r2SCAN run on ordered Sc₀.₅Al₀.₅N (No. 156) finished: shear modulus = 105 GPa, Young's modulus = 266 GPa
r2SCAN+rVV10 run on BiIn₂PtBa₂As₂ (No. 156) finished: shear modulus = 23 GPa, Young's modulus = 59 GPa